DFT results

| Compound | Symmetry | System | Functional | Result |
|---|---|---|---|---|
| P2 Sc1 Ti1 | R-3m | - | HSE06 | mean atomic volume 17 Å^3/atom |
| B1 In1 N2 | P-4m2 | - | r2SCAN | mean atomic volume 10 Å^3/atom |
| Ba1 Ga2 O6 Pb1 | R-3 | - | MACE-MPA-0 (machine-learned potential) | softest optical mode frequency at q = 0 (negative if unstable) 61.92 cm-1 |
| AsSeCl | C2/m | at 4 GPa | LDA | calculated lowest direct band-gap energy E_dir 1.239 eV |